Calculated properties

r2SCAN+rVV10 predicts that Al2Sn2Y3 (Immm) has a computed band gap of 0.00 eV.